{"compound": "(10-10)-oriented L11 AuCu surface", "system": "12.2 Å film", "method": "MACE-MPA-0 (machine-learned potential)", "specific surface energy [J m⁻²]": 0.88}
{"compound": "(101)-oriented Cr2 La1 P2 surface", "space_group": "I4/mmm", "system": "3.6 Å film", "method": "PET-OMat-S (machine-learned potential)", "specific surface energy [J m⁻²]": 1.41}
{"compound": "(11-20)-oriented Hf1 P2 Sr1 surface", "space_group": "R3m", "system": "7.6 Å film", "method": "PET-MAD-S 1.6 (machine-learned potential)", "specific surface energy [J m⁻²]": 0.98}
{"compound": "(110)-oriented zircon-type PrCrO4 surface", "system": "7.7 Å film", "method": "DFT-PBEsol", "specific surface energy [J m⁻²]": 0.66}
{"compound": "(110)-oriented D03 Ta3W surface", "space_group": "Fm-3m", "system": "9.2 Å film", "method": "EAM (force field)", "specific surface energy [J m⁻²]": 2.11}
{"compound": "(110)-oriented Nb1 P2 surface", "space_group": "C2/m", "system": "12.0 Å film", "method": "DFT-HSE06", "remark": "doubtful: it includes the strain energy of another functional's geometry", "specific surface energy [J m⁻²]": 1.75}
{"compound": "(11-20)-oriented Au1 Bi1 In1 Ni3 surface", "space_group": "P3m1", "system": "8.8 Å film", "method": "SevenNet-0 (machine-learned potential)", "specific surface energy [J m⁻²]": 0.56}
{"compound": "(10-10)-oriented Ba1 Ge1 Ni2 surface", "space_group": "P63/mmc", "system": "7.1 Å film", "method": "DFT-PBEsol", "specific surface energy [J m⁻²]": 1.33}
{"compound": "(010)-oriented Mo1 N1 Ta1 surface", "space_group": "Cm", "system": "5.9 Å film", "method": "optB88-vdW", "remark": "doubtful: it includes the strain energy of another functional's geometry", "specific surface energy [J m⁻²]": 2.70}
{"compound": "MgZn2O3", "space_group": "Cc", "system": "(010) surface, 14.5 Å film", "method": "rigid-ion Morse (force field)", "specific surface energy [J m⁻²]": 1.29}
{"compound": "Ba2Pd6GaAl", "space_group": "R-3", "system": "(11-20) surface, 13.3 Å film", "method": "DFT-PBEsol", "specific surface energy [J m⁻²]": 1.15}
{"compound": "(110)-oriented Ag1 Pd1 Sc2 surface", "space_group": "P4/mmm", "system": "14.1 Å film", "method": "PET-MAD-S 1.6 (machine-learned potential)", "specific surface energy [J m⁻²]": 1.27}
{"compound": "(110)-oriented Al3 Ir2 La1 surface", "space_group": "Cmcm", "system": "6.2 Å film", "method": "PET-OMat-S (machine-learned potential)", "specific surface energy [J m⁻²]": 1.33}
{"compound": "Rb2PdSSe", "space_group": "Imm2", "system": "(100) surface, 7.4 Å film", "method": "r2SCAN+rVV10", "specific surface energy [J m⁻²]": 0.82}
{"compound": "Pd4Cu3In2", "space_group": "C2/m", "system": "(010) surface, 8.1 Å film", "method": "OFR2", "remark": "doubtful: it includes the strain energy of another functional's geometry", "specific surface energy [J m⁻²]": 1.44}
{"compound": "(11-20)-oriented N1 Sn1 Ti2 surface", "space_group": "P63/mmc", "system": "7.8 Å film", "method": "DFT (LDA)", "remark": "doubtful: it includes the strain energy of another functional's geometry", "specific surface energy [J m⁻²]": 1.88}